Crystal  Space group  Case  Functional  Remark  Result
Si2W  I4/mmm  H atoms dispersed at random in the lattice interstices, N_defects/N_sites = 3.2/100  DFT (PBEsol)  -  minimum H–H nearest-neighbor distance 3.08 Å; d_min(H–W) 1.85 Å; d_min(H–Si) 1.78 Å; minimum W–W nearest-neighbor distance 3.18 Å; d_min(W–Si) 2.52 Å; minimum Si–Si nearest-neighbor distance 2.50 Å
bare Ir(111) surface  -  surface Ir atom (bonded to 9 Ir, and to N of the adsorbate; 0.2 Å above the adsorbate-free surface's top heavy atom; one of 2 alike) beside intact adsorbed Zr(NMe2)4, adsorbed at a surface density of 0.98 × 10¹⁴ per cm²  r2SCAN on r2SCAN+rVV10 geometries  -  ground-state Bader charge of Ir 0.13 e; Q_Bader of Ir (final state, incl. core-hole charge) -0.03 e
gas-phase ion-pair formation e⁻ + YH(vinyl)2 → YH(vinyl)⁺ + C2H3⁻ + e⁻  -  -  CCSD(T)//ωB97X-D3(BJ)  not checked against measurements  0 K thermochemical limit for the reaction 8.64 eV
(Pb, Ta) co-doped rutile TiO2 with 1 Pb and 2 Ta on Ti sites in 8 formula units  -  most stable of the configurations tested, unstressed, monoclinic Cm  DFT (PBEsol)  not checked against measurements  lowest zone-center optical phonon frequency of the 24-atom cell without LO-TO splitting 46 cm^-1; frequency of the highest zone-center optical mode (24 atoms per cell, no LO/TO splitting) 875 cm^-1
otherwise Cl-covered Si(001)-2×1  -  reaction SiF4(g) → SiF3* + F* (dissociative adsorption) at the two atoms of one dimer (bare Si and bare Si), 2.36 nm² cell  RPBE//r2SCAN+rVV10  not checked against measurements  adsorption energy E_ads of the reactant (negative = exothermic) 0.12 eV; reaction energy ΔE (separated reactants → product) -1.01 eV
clean (010)-oriented NiSi surface (Pnma convention, b shorter than a and c)  -  Cl atom (in Cl2Ge; bonded to Ge, and to Si of the surface) of reacted GeCl4 (split into Cl3Ge (on Ni and Si) and Cl (on Si)), adsorbed at a surface density of 0.89 × 10¹⁴ per cm²  RPBE ΔSCF on r2SCAN+rVV10 geometries  not checked against measurements; the thin slab distorts; the surface is metastable, as it has a lower form; other products may be lower  Cl 2p3/2 binding energy plus the adsorbate-free surface's work function minus the 2p3/2 binding energy of Cl bonded to Ge in gaseous GeCl4 -2.76 eV
initially clean RuAl(110) after adsorption of 4.0 F atoms per nm²  -  1.00 nm^2 surface supercell  RPBE//r2SCAN+rVV10  a rebuilt layer, which a real surface needn't reach; r2SCAN+rVV10 missed its lab check on level shifts; r2SCAN+rVV10's magnetism here may be an artefact  work function Φ 4.94 eV; Δφ vs. the unmodified surface 0.36 eV
amorphous In-Ga oxide (In:Ga = 1:2)  -  Ga atom (neighbours O at 1.82, 1.82 and 1.86 Å; nearest metal In at 2.82 Å; 1.54 Å from the defect) at an O vacancy (charge +1; the missing O was bonded to 1 In and 2 Ga; nearest metals Ga at 1.5 Å, Ga at 2.1 Å, In at 2.2 Å, Ga at 3.4 Å and Ga at 3.4 Å)  HSE06 on r2SCAN geometries  a learned potential made the glass; this form is never the stable one in HSE06  Ns↑ − Ns↓ in the atom's PAW sphere 0.044 electrons; p contribution to the atom's net spin in its projector augmented-wave (PAW) sphere 0.089 electrons; d contribution to the atomic spin moment inside the PAW sphere 0.016 electrons
Y-O bond breaking by F⁻(aq) in Y2O3 modeled as an Y(OH)2(H2O)-OY(OH)2(H2O) cluster  -  explicit solvation by 3 further H2O, 1 mol dm⁻³ etchant, mechanism in which the metal first coordinates the new ligand  LC-ωPBE-D3(BJ)/SMD//B3LYP-D4  this method missed its lab check; includes the metal's uptake of water; the metal may hold too few waters; forms with a further bridge, which can be much lower, were left out  ΔGRC relative to isolated reactants (T = 25 °C) -42.6 kJ/mol; Gibbs free energy change at 25 °C from the separated reactants to transition state 1 (Y-F bond-forming step) 4.4 kJ/mol; Gibbs energy with respect to the infinitely separated reactants of the intermediate with the bond intact and a new group other than water coordinated to the metal at 25 °C -65.9 kJ/mol; G_rel(TS2) at 25 °C (Y–O bond rupture, isolated reactants = 0) 0.9 kJ/mol; product-complex free energy at 25 °C, referenced to the free reactants -0.2 kJ/mol
one Na atom on free-standing monolayer h-BN with a divacancy  -  where it lands, in a periodic sheet of 70 atoms  r2SCAN+rVV10  -  HOMO energy referenced to vacuum at the atom-bearing face -5.04 eV; lowest unoccupied molecular orbital (LUMO) energy with respect to the vacuum on the atom's side of the sheet -3.29 eV
inward diffusive transport of N at the mixed Al–Ir termination of IrAl(110)  -  2.0 N atoms/nm², from the lowest-energy site within 2.15 Å below the surface to the lowest-energy site at a depth of 2.15–4.3 Å  rev-vdW-DF2 + harmonic transition-state theory  not checked against measurements  log₁₀ k (T = 200 °C, k in s⁻¹) 0.4; log₁₀ k (T = 300 °C, k in s⁻¹) 2.6; log₁₀ k (T = 400 °C, k in s⁻¹) 4.2
gaseous phosphorus trichloride (PCl3)  -  Cl atom (bonded to P; one of 3 alike), isolated-molecule calculation  RPBE ΔSCF on r2SCAN+rVV10 geometries  -  Cl 2p3/2 core-electron binding energy (CEBE) relative to vacuum after calibration to a single measured line 206.29 eV; EB(Cl 2p3/2) − EB(Cl 2p3/2, Cl bonded to H in HCl gas) -1.09 eV